| Compound | System | Theory | Remark | Transition level above valence band of amorphous Y2O3 (+1/0) [eV] |
|---|---|---|---|---|
| interstitial H near the interface of amorphous Y2O3 on amorphous SiO2 | 3.9 Å into the amorphous SiO2 from interface 1, bonded to 1 O at charge +1, bonded to 1 Si at charge -1 | HISS | one site in one model; a metastable level in HSE06; the same calculation in HSE06 missed its lab check | 4.26 |